DFT results

We ran DFT-HSE06 on CsZn2BO3Cl2 in R32 (biaxial ε∥ = -1.5%, (0001) plane) and found that its unit-cell parameter a is 4.924 Å, its unit-cell edge length c is 29.74 Å, its mass per unit volume is 3.138 g/cm³, its average nearest-neighbor distance is 1.927 Å, its minimum first-shell distance around Cs is 3.435 Å and its longest Cs bond length in the first coordination shell is 3.435 Å.